Calculated properties

PBEsol run on Ni (nickel), (110) facet, slab thickness = 3.7 Å finished: magnetic moment = 0.74 Bohr magnetons per atom